First-principles data

[MACE-MPA-0 (machine-learned potential)] CrV3 (Fm-3m): ΔE_mix vs. Im-3m V and Im-3m Cr = -36.61 meV/atom
[LDA] CrV (Pm-3m) (remark: doubtful: it includes the strain energy of another functional's geometry): ΔE_mix vs. Im-3m V and Im-3m Cr = -90.82 meV/atom